* Cu2O in Pn-3m, #224, Cl replacing O neighboring the H interstitial, charge -2, atom: Cu with 1 H at 1.76 Å, 1 O at 2.04 Å and 4 Cu at 2.45 to 2.64 Å, 1.4 Å from the defect: r2SCAN ΔSCF (remark: such values missed their lab check, which had only other elements) ΔBE(Cu 2p) vs. defect-free bulk -0.96 eV, initial-state contribution to the Cu 2p core-level shift relative to the perfect crystal -1.04 eV, final-state term of the Cu 2p CLS (referenced to the defect-free bulk) 0.08 eV
* sapphire (Al2O3), C replacing O neighboring the Cu interstitial, charge -1, atom: Cu with 1 C at 1.89 Å, 5 O at 2.02 to 2.32 Å and 2 Al at 2.16 to 2.21 Å, part of the defect: r2SCAN ΔSCF (remark: such values missed their lab check, which had only other elements) Cu 2p binding energy minus that of copper substituting for aluminum in charge state -2 1.57 eV, initial-state component of the Cu 2p XPS chemical shift, referenced to copper substituting for aluminum in the -2 charge state 2.04 eV, Cu 2p XPS shift due to final-state effects (referenced to copper substituting for aluminum in the -2 charge state) -0.47 eV
* monoclinic HfO2, Ca replacing Hf neighboring the Cu interstitial, charge -3, atom: Cu with 4 O at 1.97 to 2.42 Å, 4 Hf at 2.56 to 2.81 Å and 1 Ca at 2.58 Å, part of the defect: PBEsol ΔSCF on r2SCAN geometries (remark: such values missed their lab check, which had only other elements) Cu 2p binding energy minus that of copper substituting for hafnium in charge state -3 1.70 eV